Simulation summary

- AlGaN2 (P3m1), (11-20) surface, 6.3 Å film: PBE electron affinity χ 3.67 eV
- BN, germanium dopant on a nitrogen site (Ge_{N}) in a sheet, 1 in every 16 substituted: TPSS electron affinity χ 4.47 eV